Calculated properties

Crystal & Case & Theory & Remark & Log10 of the uptake rate on Cu(111) over that on SiOCH (150 °C) & Log10 of the uptake rate on Cu(111) over that on SiOCH (250 °C) & Log10 of the uptake rate on Cu(111) over that on SiOCH (350 °C) \\
\hline
uncovered Cu(111) compared with a SiOCH surrogate, methylated amorphous SiO$_{2}$ carrying 2.8 Si-bound CH$_{3}$ and 1.4 OH per nm² & initial uptake of RuO4 after the inhibitor CF3COOH (100 Pa; a layer with a one-molecule gap in each cell wherever it stays), precursor at 10 Pa & transition-state theory on rev-vdW-DF2//r2SCAN+rVV10 (no better than guessing on published processes) & this method missed its lab check on sticking probabilities; first steps on ideal surfaces, not a film's selectivity; one patch of a glass that a learned potential made; the slab may have a lower form; this approach missed its lab check on selectivity; uptake on Cu(111) is rough; uptake on SiOCH may be too low & 13.8 & 11.9 & 10.6 \\